First-principles data

r²SCAN predicts that Al2Bi6Ca5 (space group Pbam, No. 55) has a ΔEf of -0.8 eV atom⁻¹.
HSE06 gives Ag3F14Hf2 (space group P-1, No. 2) a computed min. direct gap of 2.88 eV and a computed Eg (with SOC) of 2.85 eV.